Simulation summary

With DFT (r2SCAN), we obtain for VWHf2O8 (space group Cmmm, no. 65) a cell volume per atom of 11.9 Å^3/atom.

With PBE+D3(BJ), we obtain for HfVS4 (space group C2/m) (no spin) a cell parameter a of 12.67 Å, a cell length b of 3.374 Å, a lattice constant c of 5.877 Å, a crystallographic density Dx of 5.300 g/cc and a mean nearest-neighbour distance of 2.402 Å.

Calculations on KLaSi4 (space group Pmmm) (+1% biaxial strain in the (100) plane) with DFT-PBE yield a cell parameter a of 3.954 Å, a cell length b of 4.724 Å, a lattice constant c of 7.481 Å, a crystallographic density Dx of 3.450 g/cc, a mean nearest-neighbour distance of 2.673 Å and a shortest La nearest-neighbour distance of 3.296 Å.

Calculations on Mn2FePtNi4 (space group Pmm2) (+3% biaxial strain in the (010) plane) with DFT-PBEsol yield a density of states within about 0.2 eV of the Fermi energy of 1.210 states/eV per atom, an electron spin polarization in an energy window around EF of 20.88 %, a highest spin magnetic moment among all atomic sites of 3.198 μ_B, a strain-induced change in total energy of 13.89 meV/atom and an average in-plane stress (σxx + σyy)/2 (tensile > 0) of 5.911 GPa.

Calculations on AgKO (space group I4/mmm, no. 139) (+3% [110]/[001] shear strain) with HSE06@PBE yield a calculated band gap of 2.97 eV.

Calculations on PdCoFe2 (space group P4/mmm, no. 123) with DFT-PBEsol yield a crystallographic density Dx of 9.530 g/cc, a mean nearest-neighbour distance of 2.562 Å, a cell parameter a of 3.680 Å, a lattice constant c of 3.565 Å and an average Pd-site bond length (12 nearest neighbors) of 2.575 Å.

With DFT-PBEsol, we obtain for BiSnNi2 (space group P-6m2, no. 187) a cell volume per atom of 17.7 Å^3/atom.

Calculations on alpha-platinum dioxide (space group P6_3mc, no. 186) (-1% uniaxial strain parallel to [1-100]) with PBE+D3(BJ) yield an average transverse strain of 0.333 %.

Calculations on HfTi2V2N5 (space group R-3m) with PET-OMat-S (machine-learned potential) yield a G_Hill of 141.2 GPa, a Hill-averaged Young's modulus of 355.8 GPa, a C11 of 410.3 GPa, a C12 of 146.0 GPa, a C13 of 172.6 GPa and a C33 of 418.5 GPa.

With DFT-PBEsol, we obtain for ScBN2 (space group P3m1, no. 156) (remark: doubtful) an electron band mass of 0.92 mₑ.

With DFT (r2SCAN), we obtain for WHf2SiO8 (space group R3m, no. 160) (remark: doubtful: a missing or small moment may come from starting with too little spin, or none) a density of states within about 0.4 eV of the Fermi energy of 0.367 states/eV per atom.

When PbSe (Fm-3m) is measured, the electron mass is 0.3 m_e (average weighted mass). With LDA (VWN), we obtain for rock salt lead selenide (space group Fm-3m, no. 225) (remark: doubtful: the gap is so narrow that the bands may be inverted) an electron band mass of 0.11 mₑ.

As measured, unstrained Fe (γ, Fm-3m) has an ordered moment of 0.7 μB (for Fe, neutron diffraction). With SCAN, we obtain for Fe (iron) (space group I4/mmm, no. 139) (biaxial ε∥ = +1%, (001) plane) a density of states within about 0.4 eV of the Fermi energy of 1.153 states/eV per atom and a highest spin magnetic moment among all atomic sites of 2.299 μ_B.

With optB88-vdW, we obtain for Mg2GaVP4 (space group I-4) a softest optical mode frequency at q = 0 (negative if unstable) of 89.19 1/cm.

Calculations on Mo2SeTe3 (space group P3m1) with DFT-PBE (remark: doubtful: it includes the strain energy of another functional's geometry) yield a formation enthalpy of -0.35 eV per atom.

With r2SCAN+rVV10, we obtain for double perovskite ReSr2LiO6 (space group Fm-3m, no. 225) a cell volume per atom of 11.9 Å^3/atom.

Calculations on Be2RuPt (space group P4/mmm) with CHGNet 0.3.0 (machine-learned potential) yield a softest optical mode frequency at q = 0 (negative if unstable) of 58.02 1/cm.

With DFT-PBE, we obtain for SnTiPb2O6 (space group Pmm2, no. 25) a cell volume per atom of 13.7 Å^3/atom.

With DFT (r2SCAN), we obtain for K2NiF4 (potassium tetrafluoronickelate(II)) (space group I4/mmm, no. 139) a net magnetization of 0.00 Bohr magnetons per atom.

With GW (G0W0 from PBE), we obtain for W2S3Se (space group P3m1, no. 156) (biaxial ε∥ = -2.4%, (0001) plane) a calculated band gap of 1.30 eV.

Calculations on an isolated sheet of ZrSn2Se6 with DFT-PBEsol yield an IP of 5.85 eV.

Calculations on SiSn (space group P3m1, no. 156) (biaxial ε∥ = -2%, (11-20) plane) with DFT-PBEsol yield a density of states within about 0.2 eV of the Fermi energy of 0.171 states/eV per atom, a strain-induced change in total energy of 6.963 meV/atom and an average in-plane stress (σxx + σyy)/2 (tensile > 0) of -2.128 GPa.

With r2SCAN+rVV10, we obtain for ReTaS2Se2 (space group P3m1, no. 156) a formation enthalpy of -0.69 eV per atom.

With LAK, we obtain for Re7Ti (space group P2/m, no. 10) a calculated band gap of 0.00 eV.